Simulation summary

- amorphous HfO$_2$ with 6.7×10¹⁴ OH/cm², reaction O-H* + HfCl4 → O-HfCl3* + HCl at a full inhibitor layer of 3-hexyne (bound by hexyne + H* → C6H11*; 2.5 per nm²), 1.19 nm² supercell: r²SCAN+rVV10 (remark: includes a rearrangement of the surface; one patch of a glass that a learned potential made) d(H–Cl) of the reacting pair at the TS 1.29 Å, d(Hf–O) of the reacting pair at the TS 1.96 Å, transition-state O···H separation, minimum of 3 reacting pairs 0.98 Å, d(O–H)_TS, longest of 3 reacting pairs 4.20 Å, d(Hf–Cl) of the reacting pair at the TS 3.01 Å
- SiO$_2$ glass with six Si atoms per OH group (represented by Si$_{36}$O$_{75}$H$_6$), reaction Si-OH + H2O → Si-OH + H2O of one molecule with one Si-OH bond, for cleavage of one typical Si–O bond of length 1.6 Å, Si center bound to 4 O, departing O bound to 1 H and 1 Si, Si–O–H angle 126°: r²SCAN+rVV10 (remark: this method missed its lab check on reaction energies; the glass is a bond-switching model; an exchange, so it measures only a rearrangement of the glass) reaction Gibbs energy including by-product desorption to the gas phase at 25 °C and 1 bar of each gas 0.00 eV, reaction Gibbs energy including by-product desorption to the gas phase at 400 °C and 1 bar of each gas 0.00 eV, reaction Gibbs energy including by-product desorption to the gas phase at 900 °C and 1 bar of each gas 0.00 eV
- the reaction Al(CH3CH(CH2)CH3)3F* → Al(CH3CH(CH2)CH3)2F* + CH3CH(CH2)CH3* on Al-terminated Al3Ta(110): rev-vdW-DF2 (remark: this method puts whole depositions too far uphill) ΔE$_r$ (each adsorbed species calculated separately) -0.39 eV
- interstitial hydrogen impurity at the [001]-axis Σ5 (310) symmetric tilt boundary in Cu3Au-type Al$_3$Sc, 0.95 at/nm² of solute: r2SCAN (remark: not checked against measurements) energy of segregation from the same kind of site in bulk Al$_3$Sc to the most stable site (negative if bound) -0.74 eV
- fluorine-on-oxygen substitutional defect in amorphous indium-gallium-zinc oxide (In:Ga:Zn molar ratio of 4:2:3), E$_F$ = E$_C$, with ½F$_2$ and ½O$_2$ as reference states: HSE06 (relaxed in HSE06) (remark: a learned potential made the glass; not checked against measurements) σ(E$_f$) over sites, q = +1 0.32 eV
- InGaZnO$_4$ in the amorphous phase, O vacancy holding one H (charge 0; as H on metal; the missing O was bonded to 2 Ga and 1 Zn; nearest metals Zn at 1.8 Å, Ga at 1.9 Å, Ga at 1.9 Å, Zn at 3.2 Å and In at 3.3 Å): HSE06 (remark: not checked against measurements; a learned potential made the glass; it may ionize in a larger cell) ΔE vs. the mean of the q+1 and q−1 charge states (state q never stable if ΔE > 0) 0.76 eV
- Cl-transfer step from adsorbed SiHCl$_2$ to the Cu(111) surface, SiHCl$_2$* → SiHCl* + Cl*: rev-vdW-DF2 r(Cl···Si) of the scissile bond in the transition structure 2.87 Å, magnitude of the imaginary vibrational wavenumber at the saddle point, slab kept rigid 40 cm^-1, net Bader charge on the adsorbate in the activated complex -0.30 e, ZPE correction to E$_a$,fwd -0.02 eV
- adlayer of NH$_2$ on Si-terminated IrSi(011) (axes b < a < c), surface cell area 1.57 nm²: optB88-vdW//rev-vdW-DF2 (remark: not checked against measurements; the surface itself rearranges) ΔE$_f$ per adsorbate at 7.6 nm^-2 vs. NH$_3$(g) and H$_2$(g), mean -0.66 eV, ΔE$_f$ per adsorbate at 10.2 nm^-2 vs. NH$_3$(g) and H$_2$(g), mean -0.49 eV, ΔE$_f$ per adsorbate at 12.7 nm^-2 vs. NH$_3$(g) and H$_2$(g), mean -0.33 eV, ΔE$_f$ per adsorbate at 13.3 nm^-2 vs. NH$_3$(g) and H$_2$(g), mean -0.27 eV
- a shorted capacitor of polar (Pca21) Hf0.5Zr0.5O2 (001) between Ta-ended TaN(111) electrodes, 8 cation planes thick, ordered alloy, rock-salt TaN strained to fit the film, abrupt single-domain model, polarization counted from cubic fluorite: PBEsol on r²SCAN+rVV10 geometries (remark: not checked against measurements; an electrode reconstructed) E$_z$ in the film (+z along the out-of-plane polarization) 3.2 MV/cm
- bare W(110), surface W atom (bonded to 10 W, and to 2 O and Ru of the adsorbate; 0.1 Å above the adsorbate-free surface's top heavy atom) beside reacted RuO4 (split into Ru (on W) and 4 × O (on W)), coverage 0.88 per nm²: RPBE ΔSCF on r²SCAN+rVV10 geometries (remark: its lab check passed, but had no case like this; other products may be lower) E$_B$(W 4f7/2) (E$_F$ = 0, calibrated to one experimental line) 31.84 eV, E$_B$(W 4f7/2) − E$_B$(substrate W 4f7/2) 0.45 eV
- dissociation of adsorbed SiH$_2$SiH$_2$ into 2 adsorbed SiH$_2$ on the Si-terminated NiSi$_2$(111) surface: harmonic transition-state theory on RPBE//rev-vdW-DF2 log₁₀ of the forward rate constant k$_f$ (s⁻¹) at 200 °C 0.8, log₁₀ of the forward rate constant k$_f$ (s⁻¹) at 300 °C 2.9, log₁₀ of the forward rate constant k$_f$ (s⁻¹) at 400 °C 4.3, log10 of the site-normalized backward rate constant in s⁻¹ at unit coverages, 300 °C 7.3
- monoclinic Ga$_2$O$_3$, point defect Sn$_{\mathrm{Ga}}$, octahedral Ga position, defect charge +1, N$_{defect}$ = 1 x 10^20 cm^-3, carrier scattering of phonons omitted: PBEsol (partly with r²SCAN force constants) + T-matrix and Boltzmann transport (remark: the same calculation in r2SCAN missed its lab check on dopants that give free carriers; the longest shear waves are probably too slow) average inverse relaxation time for phonon-defect scattering at 1 THz (mass term only) 0.050 ns⁻¹